Calculated properties

## Ga2GeS [I-42d]
HSE results
volume per atom: 22.3 A^3/atom

## tetragonal Ni$_8$Pd [I4/mmm]
vdW-DF2 results
volume per atom: 12.4 A^3/atom

## monoclinic CaAs$_2$O$_6$ [C2/m]
optB86b-vdW results
volume per atom: 14.5 A^3/atom

## tetragonal Ni$_2$TaSi$_2$ [I4/mmm]
SG4 results
volume per atom: 12.6 A^3/atom

## InGa2AlP4 [I-4]
r²SCAN results
volume per atom: 21.6 A^3/atom

## triclinic TeICl [P1]
rVV10 results
volume per atom: 35.2 A^3/atom

## SnSi2Ge3 [I-4m2], +1% uniaxial strain along [001]
GGA-PBEsol results
volume per atom: 23.6 A^3/atom

## tetragonal Ca$_2$Rb$_2$H$_4$ClF [I4/mmm]
PET-MAD-S 1.6 (machine-learned potential) results
volume per atom: 20.5 A^3/atom

## trigonal Cd$_3$S$_2$Te [P3m1]
optB88-vdW+U results
volume per atom: 28.9 A^3/atom

## monoclinic SnCl$_3$ [C2/m], at 6 GPa
PET-OMAD-S+D3(BJ) (machine-learned potential) results
remark: doubtful: the cells may differ in a second way, such as a distortion that only some of them made, so their differences needn't come from the stated change
volume per atom: 22.2 A^3/atom

## monoclinic Au$_2$AsPO$_8$ [C2]
SCAN+rVV10 results
remark: doubtful: it relaxed to a cell whose proportions differ from the given one's by over 8%
volume per atom: 14.0 A^3/atom

## monoclinic HgAg$_2$GeS$_2$Se$_2$ [C2]
GGA-PBEsol results
volume per atom: 24.0 A^3/atom